DFT results

Task: estimate the B2GP-PLYP-D3(BJ)//ωB97X-D3(BJ) result for gaseous SiMe2(NMe2)2 (name: bis(dimethylamino)dimethylsilane) (remark: not checked against measurements).
Answer: IE_v 7.97 eV and first adiabatic ionization energy 7.18 eV

Task: estimate the B2GP-PLYP-D3(BJ)//ωB97X-D3(BJ) result for gaseous Zr(SiCl3)Cl3 (name: trichloro(trichlorosilyl)zirconium) (remark: not checked against measurements).
Answer: IE_v 9.69 eV, adiabatic ionization energy (AIE) including structural rearrangement of the cation 8.84 eV, vertical electron affinity 1.78 eV, electron affinity E(optimized neutral) − E(optimized anion) 2.30 eV and vertical detachment energy of the anion 2.71 eV

Q: What does B2GP-PLYP-D3(BJ)//ωB97X-D3(BJ) give for gaseous LuI (name: lutetium monoiodide) (remark: not checked against measurements)?
A: The IE_v is 6.86 eV and the first adiabatic ionization energy is 6.89 eV.

Task: estimate the CCSD(T)//ωB97X-D3(BJ) result for gaseous P(OH) (name: hydroxophosphorus) (remark: not checked against measurements).
Answer: IE_v 8.64 eV, first adiabatic ionization energy 8.44 eV, vertical electron affinity 0.45 eV, electron affinity E(optimized neutral) − E(optimized anion) 0.58 eV and vertical detachment energy of the anion 0.69 eV

Q: What does CCSD(T)//ωB97X-D3(BJ) give for gaseous SbF5 (name: antimony pentafluoride) (remark: not checked against measurements)?
A: The IE_v is 15.72 eV, the first adiabatic ionization energy is 13.93 eV, the vertical electron affinity is 1.33 eV, the electron affinity E(optimized neutral) − E(optimized anion) is 2.95 eV and the vertical detachment energy of the anion is 4.48 eV.

Task: estimate the PBE0-D3(BJ)//ωB97X-D3(BJ) result for gaseous Ga(allyl) (name: (allyl)gallium) (remark: not checked against measurements).
Answer: IE_v 7.82 eV and first adiabatic ionization energy 7.22 eV

Task: estimate the B2GP-PLYP-D3(BJ)//ωB97X-D3(BJ) result for gaseous CaBr (name: calcium monobromide) (remark: not checked against measurements).
Answer: IE_v 6.07 eV, first adiabatic ionization energy 6.05 eV, vertical electron affinity 1.14 eV, electron affinity E(optimized neutral) − E(optimized anion) 1.22 eV and vertical detachment energy of the anion 1.22 eV

Task: estimate the r2SCAN-D4//ωB97X-D3(BJ) result for gaseous AsH2(NEtMe) (name: (ethylmethylamino)arsine) (remark: not checked against measurements).
Answer: IE_v 8.09 eV

Task: estimate the B2GP-PLYP-D3(BJ)//ωB97X-D3(BJ) result for gaseous GaH2(NEtMe) (name: (ethylmethylamido)dihydridogallium).
Answer: IE_v 8.24 eV

Q: What does PBE0-D3(BJ)//ωB97X-D3(BJ) give for gaseous Si2H5 (name: disilanyl radical) (remark: not checked against measurements)?
A: The IE_v is 8.41 eV, the vertical electron affinity is 1.10 eV, the electron affinity E(optimized neutral) − E(optimized anion) is 1.75 eV and the vertical detachment energy of the anion is 2.35 eV.

Task: estimate the ωB97M-V//ωB97X-D3(BJ) result for gaseous NiF(OH) (name: fluoro(hydroxo)nickel) (remark: not checked against measurements).
Answer: IE_v 11.22 eV, first adiabatic ionization energy 11.07 eV, vertical electron affinity 1.66 eV, electron affinity E(optimized neutral) − E(optimized anion) 1.88 eV and vertical detachment energy of the anion 2.09 eV

Task: estimate the CCSD(T)//ωB97X-D3(BJ) result for gaseous SiI2 (name: diiodosilylene).
Answer: IE_v 8.89 eV and first adiabatic ionization energy 8.68 eV

Q: What does r2SCAN-D4//ωB97X-D3(BJ) give for gaseous GeCl4(NHMe2) (name: tetrachloro(dimethylamine)germanium) (remark: not checked against measurements)?
A: The IE_v is 9.84 eV, the ionization energy (adiabatic, cation in loosely held pieces) is 7.90 eV, the vertical electron affinity is 0.72 eV, the electron affinity E(optimized neutral) − E(optimized anion) is 2.07 eV and the vertical detachment energy of the anion is 3.03 eV.

Q: What does PBE0-D3(BJ)//ωB97X-D3(BJ) give for gaseous Al(hfac) (name: (hexafluoroacetylacetonato)aluminium) (remark: not checked against measurements)?
A: The IE_v is 8.28 eV, the first adiabatic ionization energy is 7.68 eV, the vertical electron affinity is 1.79 eV, the electron affinity E(optimized neutral) − E(optimized anion) is 2.34 eV and the vertical detachment energy of the anion is 2.85 eV.

Task: estimate the PBE0-D3(BJ)//ωB97X-D3(BJ) result for gaseous SiFBr2 (name: dibromofluorosilyl radical) (remark: not checked against measurements).
Answer: IE_v 9.19 eV, vertical electron affinity 1.92 eV, electron affinity E(optimized neutral) − E(optimized anion) 2.85 eV and vertical detachment energy of the anion 3.61 eV

Q: What does r2SCAN-D4//ωB97X-D3(BJ) give for gaseous HfHF3 (name: trifluorohydridohafnium) (remark: not checked against measurements)?
A: The IE_v is 11.80 eV, the first adiabatic ionization energy is 10.92 eV, the electron affinity E(optimized neutral) − E(optimized anion) is 0.28 eV and the vertical detachment energy of the anion is 1.71 eV.

Task: estimate the ωB97M-V//ωB97X-D3(BJ) result for gaseous TeO3 (name: tellurium trioxide) (remark: not checked against measurements).
Answer: IE_v 12.37 eV and vertical electron affinity 2.53 eV

Task: estimate the CCSD(T)//ωB97X-D3(BJ) result for gaseous CrF3 (name: chromium trifluoride) (remark: not checked against measurements; a large triples correction).
Answer: IE_v 11.71 eV and first adiabatic ionization energy 11.49 eV

Q: What does PBE0-D3(BJ)//ωB97X-D3(BJ) give for gaseous OsOCl (name: chlorooxoosmium) (remark: not checked against measurements)?
A: The IE_v is 9.31 eV, the vertical electron affinity is 1.92 eV, the electron affinity E(optimized neutral) − E(optimized anion) is 2.20 eV and the vertical detachment energy of the anion is 2.86 eV.

Q: What does r2SCAN-D4//ωB97X-D3(BJ) give for gaseous TiCl3Br (name: bromotrichlorotitanium)?
A: The IE_v is 10.74 eV.

Task: estimate the CCSD(T)//ωB97X-D3(BJ) result for gaseous CH2ClBr (name: bromochloromethane).
Answer: IE_v 10.82 eV and first adiabatic ionization energy 10.55 eV

Task: estimate the B2GP-PLYP-D3(BJ)//ωB97X-D3(BJ) result for gaseous IrS2 (name: iridium disulfide) (remark: not checked against measurements; spin-contaminated).
Answer: IE_v 9.19 eV

Q: What does ωB97M-V//ωB97X-D3(BJ) give for gaseous BH3(NCMe) (name: (acetonitrile)trihydridoboron) (remark: not checked against measurements)?
A: The IE_v is 10.25 eV, the first adiabatic ionization energy is 8.77 eV, the electron affinity E(optimized neutral) − E(optimized anion) is 0.09 eV and the vertical detachment energy of the anion is 1.50 eV.

Task: estimate the r2SCAN-D4//ωB97X-D3(BJ) result for gaseous OBr2 (name: oxygen dibromide) (remark: not checked against measurements).
Answer: IE_v 9.84 eV, vertical electron affinity 1.77 eV, electron affinity E(optimized neutral) − E(optimized anion) 2.79 eV and vertical detachment energy of the anion 3.54 eV